Calculated properties

Q: What does DFT-r2SCAN give for an O atom (bonded to 4 Zn; 3.22 Å from the defect) at an O vacancy holding one H (charge +1; as H on metal; the missing O was bonded to 1 Ga and 3 Zn; nearest metals Zn at 1.8 Å, Zn at 1.9 Å, Zn at 2.8 Å, Ga at 3.0 Å and Zn at 3.2 Å) in amorphous Ga-Zn-O with Ga:Zn = 1:2 (remark: such values missed their lab check; a learned potential made the glass; includes a lasting rearrangement of the glass)?
A: The quadrupole coupling C_Q of ¹⁷O is 2.72 MHz and the field-gradient asymmetry η is 0.85.

Task: estimate the DFT-r2SCAN result for C replacing La in hexagonal La₂O₃ (space group P3̄m1, no. 164) (net spin moment: 0 μB for charge +1, 1 μB for charge 0) (remark: one charge is never the lowest (negative U); the host also self-traps holes; from an extrapolated curve; such barriers missed their lab check, and real ones can be far lower).
Answer: Marcus capture barrier (hole capture at charge 0) 2.28 eV

Q: What does LAK on r²SCAN geometries give for an O atom (bonded to 2 Ga and 1 Zn at 1.84 to 2.04 Å) in amorphous 1:4:1 indium-gallium-zinc oxide (defect-free, melt-quenched sample 6) (remark: such values missed their lab check; a learned potential made the glass)?
A: The quadrupole coupling C_Q of ¹⁷O is 4.00 MHz.

Task: estimate the DFT-r2SCAN result for a N interstitial defect in Al₃Pt₂ (space group P3̄m1, no. 164) (displacing one Pt atom from its lattice site).
Answer: relaxation volume (180-site supercell) 2.2 Å³, distance from the defect atom to the nearest Al atom 1.86 Å and Bader charge of the N defect atom -2.47 e

Task: estimate the DD-PBE0 on HSE06 geometries result for O replacing As adjacent to Se replacing As in zinc-blende GaAs (space group F4̄3m, no. 216) (charge +1, spin 1/2, about Cs symmetry, nucleus: As with 4 Ga at 2.43 to 2.46 Å, 6.32 Å from the atom with the most spin) (remark: this charge is never the stable one; the isotropic part lacks core polarization).
Answer: isotropic ⁷⁵As hyperfine coupling a 15.8 MHz and axial ⁷⁵As hyperfine coupling b (A∥ = a + 2b) 4.88 MHz

Task: estimate the r²SCAN molecular dynamics result for the recoil ejection of HfF from the surface of rearranged form of amorphous HfO2 with F, then modified (O replaced by 2 F: 3.3 per nm²) (HfF given 15.9 eV along the outward surface normal as one unit, bound by 6 Hf-F bonds, Hf 1.82 Å beneath the top atom, 1.19 nm² cell, T = 0 K, one MD run, leaving fragment counted as the kicked atoms and any ligands that stayed on them, without those that detached) (remark: may be off, as the trajectory didn't conserve energy well; a learned potential made the glass).
Answer: force pulling the departing fragment back (at 14.51 fs) 5.09 eV/Å, force pulling the departing fragment back (at 26.91 fs) 7.49 eV/Å, force pulling the departing fragment back (at 43.34 fs) 7.76 eV/Å, force pulling the departing fragment back (at 65.4 fs) 2.64 eV/Å, force pulling the departing fragment back (at 89.78 fs) 2.43 eV/Å and force pulling the departing fragment back (at 115.8 fs) -0.48 eV/Å

Q: What does HSE06 ΔSCF give for an O atom (bonded to 3 Al at 1.78 to 1.81 Å; 2.6 Å from the defect's centre; 5.3 Å into the amorphous Al2O3 from the other interface) at an O vacancy with added N (charge -1; 5.4 Å into the amorphous Al2O3 from the interface) in a stack of Al₂O₃ on InGa₃Zn₂O₈ (both amorphous) (remark: atoms' shifts narrowly missed their lab check; one small model of the interface; includes a wider rearrangement of the stack)?
A: The core-level O 1s binding-energy shift (relative to the same atom without the defect) is -0.36 eV.

Task: estimate the PBEsol on HSE06 geometries result for Sc replacing Al adjacent to the Al vacancy in wurtzite AlN (space group P6₃mc, no. 186) (charge 0, spin 3/2, about Cs symmetry, nucleus: Sc with 4 N at 2.00 to 2.11 Å, part of the defect, 4.44 Å from the atom with the most spin) (remark: not checked against measurements).
Answer: quadrupole coupling eQVzz/h of ⁴⁵Sc -17.9 MHz